| compound | space group | case | method | remark | result |
|---|---|---|---|---|---|
| tetragonal ZnPbSe2 | P4/mmm | - | WC | - | near-Fermi-level density of states (DOS, window half-width ≈ 0.2 eV) 0.227 states/eV per atom; Fermi-surface average of vF 6.956 10⁵ m/s |
| Lu2AlNbO7 | Cm | +0.8% biaxial strain in the (001) plane | vdW-DF-cx | doubtful | effective mass of electrons 2.56 mₑ |
| rhombohedral Al4GaP2As3 | R3m | +1.8% shear strain between [11-20] and [0001] | PBEsol+D3 | - | computed direct band gap 1.630 eV |
| monoclinic Ba2SbGeAs | P21/m | - | DFT-LDA | doubtful: it includes the strain energy of another functional's geometry | formation energy per atom -0.81 eV/atom |
| tetragonal BiAu2Sr2 | P4/mbm | - | MACE-MPA-0 (machine-learned potential) | - | Hill-averaged shear modulus GH 16.28 GPa; Hill Young's modulus EH 42.81 GPa; energy per atom referenced to the Cmmm structure 26.62 meV atom⁻¹; ν (Hill average) 0.315; isotropic aggregate VP 2.626 km/s; polycrystalline shear wave velocity 1.366 km/s |
| Zn4TeSSe2 | Cm | -2.4% uniaxial strain along [010] | DFT (PBEsol) | - | ΔE vs. the undeformed cell 3.671 meV atom⁻¹; uniaxial normal stress (compression negative) -2.004 GPa |
| orthorhombic CuKS | Cmcm | - | PET-MAD-S 1.6 (machine-learned potential) | without LO-TO splitting | highest-frequency Γ mode without LO–TO splitting 258 cm^-1 |
| NaIF | I4/mmm | - | hybrid DFT (HSE06) | - | crystallographic density Dx 3.833 g/cm^3; average nearest-neighbor distance ⟨dNN⟩ 2.340 Å; lattice constant a 3.825 Å; lattice parameter c 20.00 Å; I-site bond distance averaged over the first neighbor shell 2.636 Å |
| gamma-Sn2Bi2O7 | - | -1% biaxial strain in the (110) plane | HLE16 | - | computed direct band gap 3.912 eV |
| PdNS2F6 | Cmmm | - | vdW-DF-C09 | - | computed bandgap energy 0.00 eV |
| triclinic Al2In2Li4Se3S5 | P1 | +1% biaxial strain in the (100) plane | DFT (PBEsol) | - | first-shell Al bond distance (max.) 2.405 Å; εzz (z normal to the (100) plane) -0.633 % |
| CaPdPO6 | P312 | -3.6% biaxial strain in the (0001) plane | DFT (r2SCAN) | doubtful: the average over energy may be far from the value at the Fermi level itself, and can even change the other way | near-Fermi-level density of states (DOS, window half-width ≈ 0.2 eV) 0.647 states/eV per atom |